Computed values

La1 Mn1 O6 Sb1 [P312] (start: r²SCAN) was studied in G0W0 from r2SCAN, where its G0W0 quasiparticle band gap (r2SCAN starting point) equals 4.47 eV, its minimum direct quasiparticle gap within a single spin channel (G_0W_0, r²SCAN starting point) equals 4.48 eV, its spin splitting of the conduction band edge (r2SCAN+G0W0) equals 0.00 eV and its spin splitting ΔE_VBM (G₀W₀/r²SCAN) equals 0.00 eV.
Within G0W0 from r2SCAN, Mg1 O3 V1 [Cmcm] (start: r²SCAN) is found to have a G0W0 quasiparticle band gap (r2SCAN starting point) of 3.59 eV, a minimum direct quasiparticle gap within a single spin channel (G_0W_0, r²SCAN starting point) of 3.60 eV, a spin splitting of the conduction band edge (r2SCAN+G0W0) of 0.00 eV and a spin splitting ΔE_VBM (G₀W₀/r²SCAN) of 0.00 eV.